First-principles data

NbNiP₂ (P6₃/mmc, hexagonal) by PET-OMat-S (machine-learned potential) -> bulk modulus B_0 168 GPa
Zn₂AuCu₅Y₈ (I4/mmm, tetragonal) by MACE-MPA-0 (machine-learned potential) -> bulk modulus B_0 68 GPa